First-principles data

Formula; Symmetry; Theory; Result
Be4Te3Se; No. 115; r2SCAN; bulk modulus 63 GPa
AgZn2InTe4; No. 82; HSE06; theoretical least direct gap 1.29 eV